ScPb (#63) by DFT (PBEsol) (remark: without LO-TO splitting) → highest optical phonon frequency at Γ 205 cm⁻¹
Ti4CoSi (I422) by MACE-MPA-0 (machine-learned potential) (remark: without LO-TO splitting) → highest optical phonon frequency at Γ 342 cm⁻¹
GaCl2Br (#12), at p = 6 GPa by r²SCAN+D3(BJ) (remark: without LO-TO splitting) → highest optical phonon frequency at Γ 460 cm⁻¹
PdAlF6 (#12) by rVV10 (remark: without LO-TO splitting) → highest optical phonon frequency at Γ 623 cm⁻¹